compound  space group  lab value  functional  lattice constant a [Å]
Sr  Fm-3m, No. 225  a = 6.087 Å (fcc, 298 K)  AM05  5.978